HSE06 ΔSCF on r2SCAN geometries gives a metal with a share of the trapped electrons at an O vacancy holding one H (charge -1; with two electrons trapped on metals) in amorphous InGaZnO4 (cooled at 3 K/ps) (remark: not checked against measurements; a learned potential made the glass; most sites may ionize in a larger cell; most sites are probably less stable than at charge +1) a 1σ of the Zn 2p CLS (N = 6 sites with Zn as that atom) of 0.23 eV.